Calculations on a nanosheet of TaSe₂H [R3m, no. 160] (layer number N = 1) with r²SCAN+D3(BJ) yield a cleaving energy of 0.4 J m-2. With HSE06, we obtain for BaCaBiBr [R3̄m, no. 166] a theoretical direct band gap of 2.449 eV. With HSE06, we obtain for ordered CaGa₀.₅Al₀.₅ [Cmcm, no. 63] a N(E) within ~0.4 eV of EF of 0.460 states/eV per atom. Calculations on the (010) surface of SrLaCuSe3 [P21/m] (6.2 Å film) with SG4 (remark: doubtful: it includes the strain energy of another functional's geometry) yield a surface formation energy of 0.7 J m-2. Calculations on a neutral V(Cs) center in cesium hexabromouranate(IV) (Cs₂UBr₆) [Fm3̄m, no. 225] (36-site supercell) with PBEsol yield a total magnetic moment per cell of 7 μB and a largest local magnetic moment (spin contribution) of 1.715 μB. Calculations on OsRuRh₈ [P2/m, no. 10] with SevenNet-0 (machine-learned potential) yield an E_f of 0.0 eV atom⁻¹. With r²SCAN+SOC, we obtain for a neutral Mg(La) center (site 2 of 4) in MgLa₉Sn₂ [P4/mmm, no. 123] (24-site supercell) a N(E) within ~0.4 eV of EF of 1.193 states/eV per atom. With r²SCAN+SOC, we obtain for HfPtSi [P21/m] (remark: doubtful: it includes the strain energy of another functional's geometry) an E_f of -1.1 eV atom⁻¹.